Computed values

Task: estimate the SevenNet-0 (machine-learned potential) result for MnFe5CoGe [P2/m].
Answer: average volume per atom 11.6 Å³ per atom

Q: What does DFT-HSE06 give for K2MgZrSe3S [Pm]?
A: The average volume per atom is 25.5 Å³ per atom.

Task: estimate the DFT-r2SCAN result for In4B3P3As4 [R3m] (at 4.5 GPa).
Answer: average volume per atom 19.8 Å³ per atom

Q: What does r2SCAN+D3(BJ) give for C8H10ClNO [P-1]?
A: The average volume per atom is 9.1 Å³ per atom.